DFT results

water-induced W–O bond scission in aqueous WO2(OH)-OWO2OH (a molecular model of WO3), 3 further explicit waters, in pure water, hydrolysis by ωB97M-V/SMD//B3LYP-D4 (remark: this method missed its lab check; the metal has fewer neighbors than in many solids, so may react far more easily than its film; the metal may hold too few waters; ωB97M-V's barriers on metals are below measured ones; forms with a further bridge, which can be much lower, were left out) => gas-phase electronic part of the Gibbs energy barrier at 25 °C -74.4 kJ/mol, continuum solvation part of the Gibbs energy barrier at 25 °C 109.7 kJ/mol, zero-point part of the Gibbs energy barrier at 25 °C -3.2 kJ/mol, entropic (-TΔS) part of the Gibbs energy barrier at 25 °C 7.2 kJ/mol